{"compound": "α-cristobalite SiO2(101) with 4.9 F per nm²", "system": "etch step (*O)SiF3 + Cl(g) → *O• + SiClF3(g) (Cl• breaking the last Si-O back bond, from the Si side; once the site has reacted with 2 HF), 1.63 nm² cell", "method": "rev-vdW-DF2//r2SCAN+rVV10", "remark": "not checked against measurements", "E_des of the gaseous product [eV]": 0.33}
{"compound": "hexagonal 4H-SiC(0001) with one OH per top-layer Si", "system": "ordered monolayer of the aminosilane C8H21NSi (O-H* + R-SiMe2(NMe2) → O-SiMe2R* + HNMe2, R = butyl), 2.44 × 10¹⁴ molecules/cm², 1 per cell", "method": "optB88-vdW on rev-vdW-DF2 geometries", "remark": "not checked against measurements; on the hexagonally stacked one of this polytype's two terraces", "grafting energy per molecule from the vapour onto the ungrafted surface (favourable when negative) [eV]": -0.62}
{"compound": "the aqueous reaction HOCl + SiH(GeH3)3 → HCl + Si(OH)(GeH3)3", "system": "undissociated molecules at 1 mol/L in pure water, no explicit solvent", "method": "ωB97M-V/C-PCM//B3LYP-D4", "remark": "checked against only a few measurements", "Gibbs free energy of reaction at 25 °C [kJ mol⁻¹]": -312.5}
{"compound": "HfN", "space_group": "#225", "system": "substitutional V on the Hf site at the coherent (111) twin boundary with the mirror plane on the cation layer", "method": "PBEsol on r2SCAN geometries", "remark": "not checked against measurements; this method finds another magnetic state", "segregation energy at the site closest to the fault plane (negative = bound) [eV]": 0.388, "minimum segregation energy among sites near the fault, negative if attractive [eV]": 0.084}
{"compound": "amorphous indium-gallium oxide (1:5 In:Ga)", "system": "O atom (neighbours Ga at 1.81 Å (which has 4 O), Ga at 1.92 Å (3 O), In at 2.12 Å (5 O); 2.17 Å from the defect) at an O vacancy (charge 0; the missing O was bonded to 4 Ga; nearest metals Ga at 1.3 Å, Ga at 1.6 Å, Ga at 2.3 Å, Ga at 2.3 Å and Ga at 3.4 Å), broadened by 1 eV, energy scale aligned to the experimental peak of ZnO", "method": "r2SCAN with half a core hole", "remark": "not checked against measurements; a learned potential made the glass", "O K-edge XAS peak cross-section (1st of 2 peaks) [Mb]": 1.07, "σ_peak (O K-edge, 2nd of 2 peaks) [Mb]": 1.19}
{"compound": "Al", "space_group": "#225", "system": "randomly distributed In_Al substitutional defects, N_defects/N_sites = 25.0/100", "method": "DFT-PBEsol", "remark": "a cell changed shape, which a film might not allow", "minimum In–In nearest-neighbor distance [angstrom]": 2.90, "shortest In–Al distance [angstrom]": 2.85, "minimum Al–Al nearest-neighbor distance [angstrom]": 2.68}
{"compound": "an O vacancy near the interface of amorphous La2O3 on amorphous SiO2", "system": "6.1 Å into the amorphous La2O3 from interface 1, at a site bonded to 4 La", "method": "hybrid DFT (HSE06)", "remark": "one site in one model; the glass itself may hold the carrier; includes a wider rearrangement of the stack; not converged with the cell's size; this method missed its lab check", "+1/0 CTL referenced to the VBM of amorphous La2O3 [eV]": 3.94, "CTL (+1/0) depth below the a-La2O3 CBM [eV]": 0.78, "+1/0 CTL referenced to the VBM of amorphous SiO2 [eV]": 6.10, "CTL (+1/0) depth below the a-SiO2 CBM [eV]": 1.37}
{"compound": "HBr on unpassivated, bare Nb(110)", "system": "undissociated, 0.81 molecules/nm²", "method": "r2SCAN+rVV10", "remark": "at best metastable, as a reacted form is lower in r2SCAN+rVV10", "deformation energy of the substrate [eV]": 0.06, "E_def(adsorbate) [eV]": 0.01, "interaction energy of the strained adsorbate and surface in the distortion/interaction analysis [eV]": -0.51, "change in nonlocal dispersion energy on adsorption [eV]": -0.18, "change in zero-point vibrational energy on adsorption [eV]": 0.02, "largest harmonic wavenumber of the adsorbed species [cm^-1]": 2315}